First-principles data

1. As1 S2 Sb2 (space group C2/m), point defect Zn_Sb (3-fold site), 1-in-12 replacement: HSE06 calculated widest DOS gap near the Fermi level EF 0.863 eV, calculated E_gap (HOMO-LUMO) 0.000 eV
2. Cd1 Mg2 Mn1 S2 Te2 (space group Cm): SevenNet-0 (machine-learned potential) mean atomic volume 28.4 Å^3/atom
3. Ni3 W1 Zn2 (space group P4/mmm), (110) surface plane, 3.8-Å-thick slab: vdW-DF-cx density of states within about 0.2 eV of the Fermi energy 0.849 states/eV per atom
4. chalcopyrite ZnSiP2 (space group I-42d), point defect Mn_Si, 1-in-10 replacement: HSEsol calculated widest DOS gap near the Fermi level EF 0.954 eV, calculated E_gap (HOMO-LUMO) 0.225 eV, total magnetization of the cell 3 Bohr magnetons, maximum site-projected spin moment 3.742 Bohr magnetons [observed: undoped ZnSiP2 (chalcopyrite, I-42d): band gap 2.07 eV]
5. Sr2CuF6 (space group Cmce), neutral Sr vacancy, 36-atom cell, from the pure elements: MS0 (remark: doubtful: it includes the strain energy of another functional's geometry) E_f 12.06 eV
6. Ca3 Ir1 Sn3 (space group C2/m): PET-MAD-S 1.6 (machine-learned potential) (remark: without LO-TO splitting) maximum zone-center phonon frequency (no LO-TO splitting) 203 cm^-1
7. AgCuIn4 (space group Fmmm), Co substituting for Cu, 1 in 4: r2SCAN unit-cell parameter a 9.429 Å, lattice constant b 9.367 Å, c-axis length 11.39 Å, mean distance between the dopant and its 10 nearest neighbours 2.774 Å, ΔV/V (per-atom volumes) -1.012 %
8. Ba1 Bi2 Hg1 Sr1 (space group Cmc21): r2SCAN theoretical density 7.521 g/cm3, average distance from each atom to its closest neighbor 3.184 Å, unit-cell parameter a 4.956 Å, lattice constant b 18.91 Å, c-axis length 7.947 Å, mean nearest-neighbour (NN) distance of mercury for a coordination number of 6 3.196 Å
9. S4 Sn1 Te1 (space group Pmn21), two-dimensional crystal, 3 monolayers: HISS valence band maximum below the vacuum level 6.49 eV
10. ordered Ge0.5Si5.5C (space group Cm), point defect N_C (site 1 of 2), 1-in-6 replacement: r2SCAN+SOC density of states within about 0.4 eV of the Fermi energy 0.069 states/eV per atom
11. Ge1 Ru2 Ti1, (110) slab, approximately 8 Å thick, with Si on the outermost Ge sites: PBEsol density of states within about 0.2 eV of the Fermi energy 0.544 states/eV per atom
12. Ba1 Se2 Te1 (space group P4mm), point defect K_Ba, 1-in-8 replacement: PBEsol ΔE_sub 2.10 eV
13. Hf1 Se6 Sn1 Ti1 (space group Cm): HSE06+D3 mean atomic volume 25.1 Å^3/atom
14. ordered Sr0.5Ca0.5TiN2 (space group P4mm), point defect V_Ti (q = 0) (site 1 of 2), vs. pure elements, 32 atoms/cell: PBEsol E_f 10.96 eV
15. RhPt2Zn4 (space group I4/mmm), neutral Zn vacancy, 28-atom cell, from the pure elements: PET-OMAD-S (machine-learned potential) (remark: doubtful: it relaxed to a cell whose proportions differ from the given one's by over 8%) E_f 1.88 eV
16. ZrBrCl, sheet: r2SCAN+rVV10+SOC (remark: doubtful) conduction band minimum below the vacuum level 3.10 eV
17. Ti2Ag3 (space group P4/nmm), (110) surface, 9.4 Å film: rMS-RPBEl (remark: doubtful: it includes the strain energy of another functional's geometry) surface energy γ 1.31 J m-2
18. Pt4Pd4Bi (space group I4/mmm): PET-MAD-S 1.6 (machine-learned potential) mean atomic volume 16.1 Å^3/atom
19. W3MoGe2Si6 (space group Pm), neutral Si vacancy (next to 2 Ge, 3 Si and 5 W), 24-atom cell, from the pure elements: rev-vdW-DF2 (remark: doubtful: it includes the strain energy of another functional's geometry) E_f 2.25 eV
20. F6 Li2 V1 (space group P42/mnm): r2SCAN+rVV10 maximum site-projected spin moment 0.835 Bohr magnetons
21. Co1 Sn4 (space group P4/nbm), (100) surface plane, 12.4-Å-thick slab: LDA WF 4.34 eV
22. Al2 Co3 Ni2 Ti3 (space group C2/m): PET-OMat-S (machine-learned potential) bulk modulus B 161 GPa
23. hexagonal YSi2: M06-SX density of states within about 0.4 eV of the Fermi energy 0.431 states/eV per atom
24. Fe5 Pt2 Rh1 (space group I4/mmm), point defect Ag_Rh, 1-in-4 replacement: r2SCAN (remark: doubtful: it relaxed to a cell whose proportions differ from the given one's by over 8%) density of states within about 0.4 eV of the Fermi energy 0.711 states/eV per atom, near-EF spin polarization -67.23 %, total magnetization of the cell 67.63 Bohr magnetons, maximum site-projected spin moment 3.248 Bohr magnetons
25. La1 P1 Rh1 (space group I41md), point defect Cl_P, 1-in-10 replacement: r2SCAN unit-cell parameter a 4.134 Å, c-axis length 14.51 Å, mean distance between the dopant and its 3 nearest neighbours 2.616 Å, ΔV/V (per-atom volumes) 0.560 %
26. Ni4 Sc3 Y1 (space group R-3m): PBEsol lowest optical phonon frequency at Γ (imaginary shown as negative) 95.73 cm^-1
27. CaZn2Sb2 (space group P-3m1), (10-11) surface, 6.8 Å film: LDA conduction band minimum below the vacuum level 3.88 eV
28. Ca1 Cu7 O12 (space group Im-3), point defect N_i (q = 0), 40 atoms/cell: PBEsol+DMFT largest lasting magnetic moment of any d shell in the paramagnetic regime 0.189 Bohr magnetons, highest instantaneous on-site magnetic moment of the d electrons 0.989 Bohr magnetons
29. Ag1 Y5 (space group P4/mmm), (110) surface plane, 10.0-Å-thick slab: SOGGA density of states within about 0.2 eV of the Fermi energy 1.757 states/eV per atom
30. Pd6 W1 Zn1 (space group P4/mmm): HSEsol density of states within about 0.4 eV of the Fermi energy 0.274 states/eV per atom
31. As2 Ni1 U1 (space group P4/nmm): r2SCAN density of states within about 0.4 eV of the Fermi energy 0.860 states/eV per atom, near-EF spin polarization -1.00 %, maximum site-projected spin moment 2.027 Bohr magnetons
32. Ag2 Au1 C6 Na3 (space group C2/m): r2SCAN hole eff. mass (directional harmonic avg.) 0.892 m₀, shear modulus (VRH average) 21.51 GPa, aggregate Young's modulus Y (VRH) 55.58 GPa, NaAgC2–NaAuC2 mixing energy (P4/mmm endmembers as reference) -2.394 meV atom⁻¹, Poisson's ratio from the Hill-averaged bulk and shear moduli 0.292, longitudinal sound speed in the polycrystalline material 4.174 km/s